Computed values

According to PBEsol on r2SCAN geometries, the model's 6 W atoms bonded to ten W and two Al in the electrode in a stack of metal-insulator-metal structure with W(110) electrodes and an amorphous Al2O3 dielectric (remark: atoms' shifts narrowly missed their lab check; one small model of the interface; the stack has a lower, rebuilt form) has a mean initial-state W 4f binding-energy shift (relative to the mean line inside the electrode) of -0.29 eV, a lowest initial-state W 4f binding-energy shift (relative to the mean line inside the electrode) of -0.55 eV and a highest initial-state W 4f binding-energy shift (relative to the mean line inside the electrode) of 0.04 eV.